DFT results

Within optPBE-vdW, HfZrSe10 (Amm2) (-2.4% biaxial strain in the (001) plane) is found to have a strain energy of 11.92 meV atom⁻¹ and a mean in-plane normal stress in the tension-positive convention of -2.981 GPa.